Simulation summary

At the optB86b-vdW level, MnMoNb$_6$ (#65) shows a density of states within about 0.4 eV of the Fermi level of 0.921 states/eV per atom.

At the HISS+SOC level, PdIrGe$_2$ (#31) shows a calculated band gap of 0.00 eV.

At the DFT (PBEsol) level, v$_\text{Se}$ (q = 0) in a sheet of ordered MoS$_{0.5}$Se$_{0.5}$Te (relative to the pure elements, supercell of 36 atoms) shows a formation energy of 2.89 eV.

According to r2SCAN+D3(BJ)-ATM, Sn$_2$AlLa$_9$ (#123) has a density of states within about 0.4 eV of the Fermi level of 1.137 states/eV per atom.

At the DFT (PBEsol) level, In$_2$Ti$_2$N (#166) shows a formation energy of -0.93 eV/atom.

At the MACE-MPA-0 (machine-learned potential) level, Mg$_2$GeSi$_2$O$_8$ (#12) shows a volume of 10.9 Å³/atom.

According to HSE06 hybrid DFT, PtNiIr$_{16}$ (#12) has a volume of 13.9 Å³/atom.

According to PET-OMat-S (machine-learned potential), the Al$_2$Ga$_2$Eu(100) surface (#139) (8.4 Å thick film) has a surface energy of 0.82 J/m2.

At the r2SCAN meta-GGA level, the ordered MgIn$_{0.75}$Ga$_{0.25}$(110) surface (#123) (6.8 Å thick film) shows a mean distance to the nearest neighbour of 3.051 Å, a distance between the film's outermost nuclei of 4.692 Å and a shortest distance between two atoms of 2.866 Å.

According to HSE06 hybrid DFT, a (010) film of YAlO3 (about 11 Å thick (on the ordered crystal's own axes), with S for the outermost O) has an electron affinity of 3.96 eV.

At the MACE-MPA-0 (machine-learned potential) level, the PdSe(101) surface (#131) (12.7 Å thick film) shows a surface energy of 0.58 J/m2.

At the r2SCAN meta-GGA level, the (010) surface of ScIrO4 (P21/c) (7.6 Å film) shows a work function of 6.14 eV.